formula & symmetry & case & theory & remark & surface energy [J/m²] \\
\hline
Sr2NiCuP2 (11-20) surface & P-6m2 & 9.9-Å-thick slab & PET-OMat-S (machine-learned potential) & - & 0.9 \\
TiW2CrN2 (110) surface & P4mm & 8.4-Å-thick slab & GAM & doubtful: it includes the strain energy of another functional's geometry & 2.2 \\
CaAu2Si2 (100) surface & I4/mmm & 8.6-Å-thick slab & PBEsol & - & 1.0 \\
Ni3Bi2Te2 (110) surface & C2/m & 11.3-Å-thick slab & PBEsol & - & 0.7 \\
Ba2YO3F & P4/nmm & (100) surface, 4.3 Å film & r2SCAN & - & 0.6 \\
Ti2NbAl9 (001) surface & Immm & 5.7-Å-thick slab & PBEsol & - & 2.0 \\
Ge2SeTe (010) surface & Cm & 10.1-Å-thick slab & vdW-DF3-opt2 & doubtful: it includes the strain energy of another functional's geometry & 0.5 \\
VPd2NiGe2 (001) surface & P21/m & 14.4-Å-thick slab & r2SCAN & - & 1.5 \\